Simulation summary

compound & space group & case & method & remark & net spin moment [μ_B/atom] \\
\hline
Tl2MnSnTe4 & I-42m, #121 & (100) surface, 4.2 Å thick film & r2SCAN & not the ground state & 0.6 \\
RhCoZnSn & F-43m, #216 & - & r2SCAN & - & 0.3 \\
gadolinium niobate & I4_1/a, #88 & - & PBEsol & - & 1.2 \\
full-Heusler TiMn2Al & - & (110) surface, 10.4 Å thick film & r2SCAN & doubtful & 1.1 \\
CoCuAl & P21/m & - & r2SCAN & - & 0.6 \\
SrFeB & P4/nmm, #129 & (100) surface, 7.4 Å thick film & HSEsol & - & 0.8 \\
Cs4IrO4 & C2/m & - & LDA & - & 0.3 \\
TiPd2Zn3 & P4mm, #99 & (110) surface, 6.7 Å thick film & LDA & - & 0.0 \\
CoCr2Se4 & C2/m, #12 & (110) surface, 6.8 Å thick film & HSE06 & - & 1.0 \\
CoPtCu2 & I-4m2, #119 & (100) surface, 7.4 Å thick film & r2SCAN & - & 0.6 \\
MgMnCu2S4 & I-42m, #121 & (100) surface, 10.6 Å thick film & r²SCAN+rVV10 & - & 0.5 \\
Fe5Ni6Ge & - & (001) film, about 10 Å thick (on the ordered crystal's own axes), with Co for the outermost Fe & PBEsol & - & 1.2 \\
VIrAl2 & Fm-3m & - & HLE17 & - & 0.8 \\
CeRuAsO & P4/nmm, #129 & - & HSE06 & - & 0.3 \\
Cu3Ta2O8 & P-1, #2 & - & r2SCAN & not the ground state & 0.2 \\
Ir2NiO6 & P4_2/mnm, #136 & (001) surface, 18.5 Å thick film & HSE06 & - & 0.3 \\
HfCrFeAl & F-43m, #216 & (110) surface, 4.3 Å thick film & mBEEF & - & 1.1 \\
Cr2MoVN4 & P-6m2, #187 & (11-20) surface, 4.1 Å thick film & PBEsol & doubtful & 0.1 \\
PuOs2Si2 & I4/mmm, #139 & (100) surface, 4.1 Å thick film & LDA & doubtful & 0.8 \\
Sc2MnGe2 & P4/mbm, #127 & (100) surface, 13.0 Å thick film & HSE06 & not the ground state & 0.9 \\
Mg6MnGa2 & - & (10-10) film, about 14 Å thick (on the ordered crystal's own axes), with Sn for the outermost Ga & PBEsol & - & 0.3 \\
FeAlO4 & I41md & - & r2SCAN & not the ground state & 0.5 \\
Ba3FeSb2O6 & P-3m1 & (10-10) surface, 15.0 Å film & PBEsol & not the ground state & 0.4 \\
K4NiO4 & C2/m, #12 & - & PBEsol & - & 0.2 \\
BaMnP & P4/nmm, #129 & (100) surface, 3.8 Å thick film & HSE03 & - & 1.2 \\
MnRhCl6 & C2, #5 & two-dimensional crystal, 2 layers thick & r2SCAN & - & 0.5 \\
NiCO5 & P1, #1 & two-dimensional crystal, 2 layers thick & rVV10 & doubtful: the run may have ended in a false, metastable or unconverged electronic or spin state & 0.3 \\
NaGdSe2 & R-3m, #166 & - & PBEsol & - & 1.8 \\
RaCrS2 & - & (001) surface slab, slab thickness of about 9 Å, indexed in the ordered cell, S atoms nearest the surface replaced with Te & HSEsol & - & 1.0 \\
VCoPtPd & I-4m2 & - & PBEsol+SOC & doubtful & 0.1 \\
Ca3FeN3 & Cmcm, #63 & (001) surface, 7.4 Å thick film & MS1 & - & 0.4 \\
FePtMn3Ni3 & Pm, #6 & - & PBEsol & doubtful: the cells may differ in a second way, such as a distortion that only some of them made, so their differences needn't come from the stated change & 1.6 \\